Calculated properties

| Crystal | Symmetry | Case | Functional | Remark | Result |
|---|---|---|---|---|---|
| AsGeMn2 | P-6m2, #187 | - | DFT-r2SCAN | - | cell volume per atom 16.7 Å³/atom |
| Ag3Ba3V4 | P21/m, #11 | - | DFT-r2SCAN | the magnetic order is undecided | largest atom-resolved magnetic moment 1.64 μ_B; saturation magnetisation μ_0M_s 0.15 T; spin polarization ratio at the Fermi energy (absolute value) 3 % |
| Pd2RuSnTe6 | Pnma, #62 | - | r2SCAN+rVV10 | - | ΔE_f -0.33 eV/atom |
| IrO5Y2 | P-1, #2 | - | DFT-r2SCAN | - | magnetization M 0.00 μB/atom |
| AgCu2Se2 | Pmma, #51 | - | r2SCAN+rVV10 | - | cell volume per atom 18.6 Å³/atom |
| Ag3LaSb2 | P4/nmm, #129 | - | r2SCAN+rVV10 | - | calculated density 8.38 g/cm3; decomposition energy (negative if stable) 22 meV per atom; crystal binding energy relative to isolated atoms 3.77 eV/atom; total DOS at the Fermi energy 0.18 per eV per atom |
| Ba2O5Ta | P1, #1 | - | DFT-r2SCAN | - | ΔE_f -3.04 eV/atom |
| NiCr2ZrO6 | P21/c | - | r2SCAN+U | - | calculated density 5.80 g/cm3 |
| N2TiV | P4/mmm, #123 | - | DFT-r2SCAN | - | shear modulus 197 GPa; E 479 GPa |
| Ba2FeMnO12Sr2TaW | P-4, #81 | - | DFT-r2SCAN | not an altermagnet | transport spin polarization for the optimal current direction 0.00 %; max. AM spin splitting 0.00 eV; avg. altermagnetic splitting ΔE_avg 0.000 eV |
| O3SnZr | P21/c, #14 | - | r2SCAN+rVV10 | - | ΔE_f -2.83 eV/atom |
| CuGe2InP4 | I-4, #82 | compare: mixture | BEEF-vdW against the same mixture relaxed again | - | BEEF-vdW decomposition energy ΔE_d (compound minus competing-phase mixture) 2 meV per atom |